{"compound": "gallium arsenide (GaAs)", "system": "Pt incorporated on the Ga sublattice (Pt(Ga)), charge 0, spin 3/2, about Td symmetry, nucleus: As with 1 Pt at 2.44 Å and 3 Ga at 2.45 to 2.46 Å, 2.44 Å from the atom with the most spin, mean of 4 alike", "method": "PBEsol on HSE06 geometries", "remark": "the ground state is unsure", "arsenic-75 quadrupolar coupling constant CQ [MHz]": 11.4, "spin-up minus spin-down electron count in the atom's Voronoi cell [electrons]": 0.222}
{"compound": "two-layer stack of MgCl₂ over GaS in parallel orientation with interlayer slip from AbbA BcA to AbbA CaB", "system": "sites lettered from the bottom, anions in capitals, strained to a common lattice", "method": "HSE06-D3(BJ) on r2SCAN+rVV10 geometries", "remark": "not checked against measurements", "change in electrostatic potential difference across the slab (vacuum above minus vacuum below) [mV]": -9.2, "2D ferroelectric polarization (half the magnitude of the out-of-plane dipole change per area on switching) [pC/m]": 0.041}
{"compound": "clean GaSb (110) facet", "system": "reaction NH2N(CH3)2(g) → NH2* + N(CH3)2* (dissociative adsorption; NH2 goes to the Sb atom and N(CH3)2 to the Ga atom) at two bonded surface atoms (bare Ga and bare Sb), 1.58 nm² cell", "method": "RPBE//r2SCAN+rVV10", "remark": "not checked against measurements", "reactant adsorption energy (negative if bound) [eV]": -0.44, "reaction energy from separated reactants to product [eV]": -0.33}
{"compound": "hydroxylated monoclinic HfO2(-111), with 2.3 terminal OH and 2.3 bridging OH per nm²", "system": "band of the O-H stretch of OH bonded to Hf and Zr (one mode per cell) at the reacting site after the step O-H* + ZrCl4 → O-ZrCl3* + HCl, 1.3 nm² cell", "method": "DFT (PBEsol)", "remark": "such values missed their lab check in r2SCAN+rVV10; the product may have lower forms", "wave number (harmonic) [cm^-1]": 3650}
{"compound": "Ge", "system": "substitutional Bi impurity complexed with a substitutional As impurity (Bi(Ge)–As(Ge)), net spin 0 μB at charge +2 and 1 μB at charge +1", "method": "hybrid DFT (HSE06)", "remark": "one charge is never the lowest (negative U); the pair isn't bound at some charges; such energies were too low in their lab check", "optical ionization energy (vertical) for electron detrapping from charge +1 [eV]": 0.50, "vertical emission energy for radiative hole capture at charge state +1 [eV]": 0.30}
{"compound": "HCOO on Cl-precovered Ir(111) (7.8 Cl/nm²)", "system": "1.03 nm² cell", "method": "rev-vdW-DF2", "remark": "the search may have missed a lower arrangement of the layer", "d_min(O–Ir), adsorbate O to surface Ir [Å]": 2.06, "oxygen–carbon bond length in the adsorbate [Å]": 1.27, "carbon–hydrogen bond length in the adsorbate [Å]": 1.10}
{"compound": "Si(111):H (1 H per top Si)", "system": "etch step H2O2(g) → H2O (near the surface, with no covalent bond to it) + O (on a further Si), with the surface's Si-Si parted, and Si-H formed (the first reaction of H2O2 near the Si-Si back bond of (*Si)3Si(OH)), 1.15 nm² cell", "method": "HSE06-D3(BJ)//r2SCAN+rVV10", "remark": "r2SCAN+rVV10 missed its lab check on barriers; another bond may react more easily", "activation energy Ea with respect to the adsorbed reactant state [eV]": 1.26, "transition-state energy relative to the separated reactants [eV]": 0.85, "backward activation energy Ea,b [eV]": 3.92}
{"compound": "S-substituted anatase TiO₂ (1 S on O sites per 16 formula units)", "system": "stress-free", "method": "r2SCAN+rVV10", "remark": "this method missed its lab check; the rutile cell can't hold a distortion that may lower it; these methods wrongly put other TiO2 phases below rutile", "ΔE_tot w.r.t. the rutile-type phase [meV per formula unit]": 2.5}